When Cl1 F1 Na2 (space group P4/mmm) is calculated with PBEsol, the theoretical energy gap is 5.2 eV.
When Ge2 Sn1 Te3 (space group P-3m1) (+4.5% axial strain in the [11-20] direction) is calculated with HSE06, the theoretical energy gap is 0.0 eV.
We ran LDA on ordered Sn0.25Si0.75 (space group C2/m) and found that its theoretical energy gap is 0.0 eV.
When Ba1 O6 Ru2 Sr1 (space group Amm2) (+0.5% axial strain in the [100] direction) is calculated with PBE, the theoretical energy gap is 0.0 eV.
When ordered In2S2.5Se0.5 (space group C2) is calculated with PW91 (remark: doubtful: the gap is so narrow that the bands may be crossed or inverted), the theoretical energy gap is 0.0 eV.
When Al1 As3 Ga2 (space group Cm) (Cm configuration, 44% heteroatomic pairs) is calculated with PBE+D3(BJ), the theoretical energy gap is 0.7 eV.
We ran LDA on GaAlN2 (space group P4/mmm) and found that its theoretical energy gap is 0.6 eV.
We ran PBEsol on Li2MgI4 (space group P-42m) and found that its theoretical energy gap is 3.6 eV.